Calculated properties

e + In(NCO)<sub>2</sub> → NCO + In(NCO)+ + 2e (dissociative ionization, gas phase)
functional: ωB97M-V//ωB97X-D3(BJ)
remark: not checked against measurements
thermochemical reaction threshold ΔE(0 K): 11.00 eV

B19 IrW, b is the shortest and c the longest lattice vector
functional: PBEsol + Boltzmann transport with electron-phonon scattering
remark: the same calculation in r2SCAN missed its lab check
a-axis phonon-limited resistivity at 295 K: 9.94 uOhm cm
b-axis phonon-limited resistivity at 295 K: 9.89 uOhm cm
ρ<sub>ph</sub> along the c axis at 295 K: 10.4 uOhm cm
phonon-limited resistivity 3/Tr(σ) at 295 K: 10.1 uOhm cm
λ<sub>mfp</sub> at 295 K, from ρλ/ρ<sub>e</sub>-ph: 7.47 nm

cubic SiC in F-43m, No. 216, pure shear stress on the (111) plane in the [11-2] direction
functional: r²SCAN
lowest phonon frequency at 38.5% shear strain (small-supercell wavevectors, translational modes excluded, negative if imaginary): 7.37 THz

unsupported 5-cation-layer (111) slab cleaved from ferroelectric o-HfO<sub>2</sub> (Pca21), polar axis ∥ c, 1 × (O → N at the P+ surface, O → F at the P− surface)/45 Å²
functional: r2SCAN+rVV10
remark: not checked against measurements
polar displacement at the film center normalized to the bulk value (along the bulk polar direction): 101 %
magnitude of the in-plane relative cation–anion displacement in the middle of the slab: 0.227 Å
out-of-plane cation displacement relative to the anions at the slab centre (towards the positive face): 0.182 Å